Calculated properties

Crystal  Space group  Method  Result
monoclinic RbKSiSeS2  No. 12  r2SCAN+rVV10  nearest neighbours (Si–S) 2.07 Å; nearest neighbours (Si–Se) 2.22 Å; nearest neighbours (K–S) 3.15 Å; nearest neighbours (Rb–S) 3.34 Å
CsNa2MnO4  I-42m  r2SCAN+U  nearest neighbours (Mn–O) 1.70 Å; nearest neighbours (Na–O) 2.37 Å; nearest neighbours (Cs–O) 2.94 Å
rhombohedral Y4Rh2Ir  No. 166  r²SCAN  nearest neighbours (Y–Rh) 2.93 Å; nearest neighbours (Y–Ir) 2.94 Å
Cu2VGe  P4/mmm  r²SCAN  nearest neighbours (Cu–Cu) 2.56 Å; nearest neighbours (V–Ge) 2.56 Å
tetragonal Sn5Te4S  No. 139  r2SCAN+rVV10  nearest neighbours (Sn–S) 2.86 Å; nearest neighbours (Sn–Te) 3.09 Å
tetragonal CaCu2Au4  No. 139  r²SCAN  nearest neighbours (Cu–Cu) 2.60 Å; nearest neighbours (Au–Au) 2.76 Å; nearest neighbours (Ca–Au) 2.91 Å
YMg8Cu4  I4/mmm  r²SCAN  nearest neighbours (Cu–Cu) 2.68 Å; nearest neighbours (Mg–Cu) 2.74 Å; nearest neighbours (Y–Mg) 3.23 Å
Sc6TiIn5  Cmmm  r²SCAN  nearest neighbours (Sc–In) 2.96 Å; nearest neighbours (Sc–Ti) 3.05 Å